First-principles data

normal-density amorphous SiO2 generated by bond switching, reaction Si-O + H2O → Si-OH + H-O of one molecule with one Si-O bond, representative scissile bond of 1.62 Å, attacked Si center 4-fold coordinated by O, departing O 2-fold by Si with a bond angle of 157° by PBE0-D3(BJ) on r2SCAN+rVV10 geometries (remark: barely checked against measurements; the glass is a bond-switching model; probably about 0.2 eV too low, to judge by coupled cluster on molecules) => TS energy (relative to the isolated molecule and bare glass) 1.69 eV, transition-state energy above the molecule's lowest state beside the bond 1.99 eV
a-Al2O3 slab with 7.2 surface OH per nm², reaction AlMe3 → AlMe2* + Me* (AlMe3 = trimethylaluminium) at a full inhibitor layer of aniline (bound by aniline + OH* → C6H6N* + H2O; 4.5 per nm²), less one molecule per cell,, supercell area of 1.11 nm² by optB88-vdW//r2SCAN+rVV10 (remark: not checked against measurements; one patch of a glass that a learned potential made; the slab has a lower form) => ΔE_TS (vs. separated reactants) -0.61 eV, ΔE‡ (from the adsorbed state) 0.47 eV, ΔE_TS, inhibited minus uninhibited surface, each at its best site 0.57 eV, energy change of reaction from isolated reactants to adsorbed products -1.26 eV
bare Ru(0001), reaction SiH2(NEt2)2 → SiH2(NEt2)2* (between the inhibitors; SiH2(NEt2)2 = bis(diethylamino)silane) at a full inhibitor layer of (dimethylamino)trimethylsilane (bound by SiMe3(NMe2) → SiC5H14N* + ½ H2; 1.9 per nm²), 1.57 nm² cell by r2SCAN+rVV10 (remark: not checked against measurements; the inhibitors move aside, over an unknown barrier; the top may be a constrained point on the way into the layer) => ΔE_TS (vs. separated reactants) 0.07 eV, ΔE‡ (from the adsorbed state) 0.61 eV
clean (111) surface of copper, reaction [C6H5S]* + HfCl4 → Cl* + [C6H5S]HfCl3 at a full inhibitor layer of benzenethiol (bound by PhSH → C6H5S* + ½ H2; 5.4 per nm²), supercell area of 1.48 nm² by r2SCAN+rVV10 (remark: not checked against measurements; a higher saddle may lie on the way; an inhibitor lifts off the surface, over an unknown barrier; from a constrained structure, not a true saddle) => ΔE_TS (vs. separated reactants) 0.93 eV, ΔE‡ (from the adsorbed state) 1.26 eV
BPSG oxide with atomic ratios B/Si = 3/14 and P/Si = 2/14 (simulation cell Si28B6P4O75), reaction B-O + HCl → B-Cl + H-O of one molecule with one B-O bond, for cleavage of one 1.35 Å bond chosen for its low final-state energy, with attack on B bound to 3 O and the leaving O bridging 1 B and 1 Si at 134° by r2SCAN on r2SCAN+rVV10 geometries (remark: barely checked against measurements; the glass is a bond-switching model; probably about 0.2 eV too low, to judge by coupled cluster on molecules; the attacked bond doesn't fully break) => TS energy (relative to the isolated molecule and bare glass) 1.06 eV, transition-state energy above the molecule's lowest state beside the bond 0.82 eV
a-HfO2 slab with 6.7 surface OH per nm², reaction WF6 → WF5* + F*, supercell area of 1.19 nm² by HSE06-D3(BJ)//r2SCAN+rVV10 (remark: r2SCAN+rVV10 missed its lab check on barriers; a higher saddle may lie on the way; one patch of a glass that a learned potential made; other bonds change too) => ΔE_TS (vs. separated reactants) -1.66 eV
amorphous Si3N4 with 4.3 NH2 and 4.3 NH per nm², reaction [C6H4N3]* + Ru(tmm)(CO)3 → [C6H4N3]Ru(tmm)(CO)2* + CO (Ru(tmm)(CO)3 = tricarbonyl(trimethylenemethane)ruthenium) at a full inhibitor layer of benzotriazole (bound by benzotriazole + NH2* → C6H4N3* + NH3; 3.4 per nm²), less one molecule per cell,, 1.16 nm² cell by r2SCAN+rVV10 (remark: not checked against measurements; from a constrained structure, not a true saddle; its edge-sharing tetrahedra may be unusually reactive; one patch of a glass that a learned potential made; the slab has a lower form) => ΔE_TS (vs. separated reactants) 1.26 eV, ΔE‡ (from the adsorbed state) 2.00 eV
Si27C18O45H54 model of porous organosilicate glass (SiCOH) with two methyls for every three silicon atoms, reaction Si-O + NH3 → Si-NH2 + H-O of one molecule with one Si-O bond, scission of one 1.64 Å bond chosen for its low-lying transition state, with 3 O and 1 C around the attacked silicon and 2 Si subtending 131° at the leaving oxygen by PBE0-D3(BJ) on r2SCAN+rVV10 geometries (remark: barely checked against measurements; the glass is a bond-switching model; probably about 0.2 eV too low, to judge by coupled cluster on molecules) => TS energy (relative to the isolated molecule and bare glass) 1.01 eV, transition-state energy above the molecule's lowest state beside the bond 1.32 eV
wurtzite CoO(0001) with 5.7 bridging OH per nm² (a model of cobalt's native oxide), reaction Ru(EtCp)2 → C14H17Ru* + H* (by C-H scission, and then H2O leaves to the gas; Ru(EtCp)2 = bis(ethylcyclopentadienyl)ruthenium) at a full inhibitor layer of acetylacetone (enol) (bound by Hacac + OH* → C5H7O2* + H2O; 2.8 per nm²), 1.40 nm² cell by rev-vdW-DF2//r2SCAN+rVV10 (remark: not checked against measurements; from a constrained structure, not a true saddle; other bonds change too; the highest top is that of the by-product's leaving; the true top may be higher; this method nearly closes the oxide's gap) => ΔE_TS (vs. separated reactants) 2.37 eV, ΔE‡ (from the adsorbed state) 3.06 eV, energy of an earlier top, at which the bonds change (relative to the separated reactants) 1.70 eV
Si(100)-2×1:H, with a single H on every dimer atom, reaction Si-H* + MoO2Cl2 → Si-Cl* + MoHO2Cl, supercell area of 1.18 nm² by rev-vdW-DF2//r2SCAN+rVV10 (remark: r2SCAN+rVV10 missed its lab check on barriers) => ΔE_TS (vs. separated reactants) 0.55 eV
Cu2O(100) surface bearing 5.6 bridging OH groups per nm², representing the native oxide of copper, reaction [C2H5O]* + HfCl4 → Cl* + [C2H5O]HfCl3 at a full inhibitor layer of ethanol (bound by EtOH + OH* → C2H5O* + H2O; 5.6 per nm²), supercell area of 1.43 nm² by HSE06-D3(BJ)//r2SCAN+rVV10 (remark: not checked against measurements; a higher saddle may lie on the way; an unconfirmed saddle) => ΔE_TS (vs. separated reactants) 0.32 eV, ΔE‡ (from the adsorbed state) 0.78 eV
clean (110) surface of molybdenum, reaction SiH2(NEt2)2 → SiH(NEt2)2* + H* (SiH2(NEt2)2 = bis(diethylamino)silane) at a full inhibitor layer of butanethiol (bound by BuSH → C4H9S* + ½ H2; 5.9 per nm²), less one molecule per cell,, supercell area of 1.54 nm² by optB88-vdW//r2SCAN+rVV10 (remark: not checked against measurements; from a constrained structure, not a true saddle) => ΔE_TS (vs. separated reactants) 4.35 eV, ΔE‡ (from the adsorbed state) 5.12 eV
bare W(110), reaction [C4H3N]H* + HfCp(NMe2)3 → [C4H3N]Hf(C5H5)(NMe2)2* + HNMe2 (HfCp(NMe2)3 = (cyclopentadienyl)tris(dimethylamido)hafnium) at a full inhibitor layer of pyrrole (bound by pyrrole → C4H4N* + ½ H2; 4.7 per nm²), 1.48 nm² cell by optB88-vdW//r2SCAN+rVV10 (remark: not checked against measurements; an unconfirmed saddle) => ΔE_TS (vs. separated reactants) 0.23 eV, ΔE‡ (from the adsorbed state) 1.49 eV
bare TiN(100), reaction Ru(PhEt)(Et-chd) → Ru(PhEt)* + Et-chd* (Ru(PhEt)(Et-chd) = (1-ethyl-1,4-cyclohexadiene)(ethylbenzene)ruthenium) at a full inhibitor layer of pyridine (bound by pyridine → C5H4N* + ½ H2; 4.5 per nm²), less one molecule per cell,, 1.78 nm² cell by rev-vdW-DF2//r2SCAN+rVV10 (remark: not checked against measurements; from a constrained structure, not a true saddle) => ΔE_TS (vs. separated reactants) 4.11 eV, ΔE_TS, inhibited minus uninhibited surface, each at its best site 3.72 eV
Si44N62H26 model of a-SiN:H with 20% hydrogen content, reaction Si-H + H2O → Si-OH + H2 of one molecule with one Si-H bond, for one typical Si–H bond of length 1.47 Å, with Si bound to 1 H and 3 N and the departing H bound to 1 Si by r2SCAN on r2SCAN+rVV10 geometries (remark: barely checked against measurements; the glass is a bond-switching model; probably about 0.2 eV too low, to judge by coupled cluster on molecules) => TS energy (relative to the isolated molecule and bare glass) 1.68 eV, transition-state energy above the molecule's lowest state beside the bond 2.26 eV
amorphous SiOCN with 11% H (modelled as Si40O40N18C10H14), reaction Si-N + H2O → Si-OH + H-N of one molecule with one Si-N bond, at one 1.68 Å bond picked for a low transition state, with the attacked Si bonded to 3 O and 1 N, and the leaving N to 1 H and 2 Si at angles of 118° and 125° to the bond by PBE0-D3(BJ) on r2SCAN+rVV10 geometries (remark: barely checked against measurements; the glass is a bond-switching model; probably about 0.2 eV too low, to judge by coupled cluster on molecules; the attacked bond doesn't fully break) => TS energy (relative to the isolated molecule and bare glass) 0.21 eV, transition-state energy above the molecule's lowest state beside the bond 0.83 eV